We ran DFT-LDA on ordered Ge₀.₅Si₀.₅O₂ (space group P1) (P1 atomic arrangement with 50% mixed pairs) (remark: doubtful: it includes the strain energy of another functional's geometry) and found that its ΔE relative to the C2 ordered structure (75% unlike pairs) is -4.465 meV per atom.